RuOsTe4 (space group P2/m); hybrid DFT (HSE06); calculated band gap: 1.05 eV
Cs2AcYTe4 (space group Imm2); hybrid DFT (HSE06); calculated band gap: 2.30 eV
Nb₅Al₃ (space group #140); hybrid DFT (HSE06); calculated band gap: 0.00 eV
HfGeO₄ (space group #141); DSH; calculated band gap: 7.60 eV
ZrNb₃C₃ (112̄0) (space group #160), 7.9 Å thin film; r2SCAN+SOC; calculated band gap: 0.00 eV
HfZr₅In₆ (space group #71); HISS; calculated band gap: 0.00 eV
TaMo₃W₄B₄ (space group #38); r2SCAN+SOC; calculated band gap: 0.00 eV
HfTiC2, (100) film, about 10 Å thick ({110} on the underlying cubic axes), with Mo for the outermost Ti; hybrid DFT (HSE06); calculated band gap: 0.00 eV
MnAu₃, slab model of the (0001) surface, ≈9 Å thick, Au → Pt substitution at the outermost Au sites; hybrid DFT (HSE06); calculated band gap: 0.00 eV
NbNi3 (space group P63/mmc), (0001) surface, 4.3 Å film; HSE03; calculated band gap: 0.00 eV
MnCo5Ga6 (space group Immm), (001) surface, 6.0 Å film; DFT (r2SCAN) (remark: doubtful); calculated band gap: 0.00 eV
Zr8N3O2 (space group C2/m), (110) surface, 5.5 Å film; hybrid DFT (HSE06); calculated band gap: 0.00 eV